Calculated properties

According to HSE06@PBE, GeSi<sub>3</sub> (space group Cm, No. 8) (ε = +1.5% along [100], all other strain components zero) has a calculated band gap of 1.1 eV. At the GFN1-xTB (tight binding) level, Mo<sub>4</sub>S<sub>6</sub>SeTe (space group Pm, No. 6) (+1.5% shear, axes [010] and [001]) (remark: doubtful: it relaxed to a cell whose proportions differ from the given one's by over 8%) shows a hole mass (harmonic mean over directions) of 1.199 m_e, an energy relative to the unstrained cell of 0.132 meV/atom and a shear stress of 0.160 GPa. According to PBE, Zn<sub>4</sub>TeSe<sub>3</sub> (space group P-43m, No. 215) (under 2 GPa) has a lowest optical phonon at the zone centre (negative if imaginary) of 64.43 cm⁻¹ and a birefringence (extraordinary less ordinary index) of 0.000. According to SevenNet-l3i5 (machine-learned potential), NiCoGeSi (space group P2<sub>1</sub>, No. 4) (-0.8% (001) biaxial strain) has an energy relative to the unstrained cell of 0.679 meV/atom and a mean in-plane stress, positive in tension of -1.143 GPa. At the PBEsol level, NaAg2Br2I (space group P3m1) (remark: doubtful) shows a static dielectric constant of 12. At the PBEsol level, Nb<sub>3</sub>ZrSi<sub>2</sub>Ge<sub>2</sub> (space group Pmm2, No. 25) (+1.6% (001) biaxial strain) (remark: doubtful) shows an energy relative to the unstrained cell of 8.602 meV/atom. At the r2SCAN level, a 2D slab of CuTeMoO<sub>6</sub> shows a magnetic moment of 0.1 μB per atom. According to EAM (force field), NiPtCo<sub>6</sub> (space group P-6m2, No. 187) (uniaxially strained by +1.6% along [0001]) has an energy relative to the unstrained cell of 2.432 meV/atom and a uniaxial stress, positive in tension of 4.269 GPa.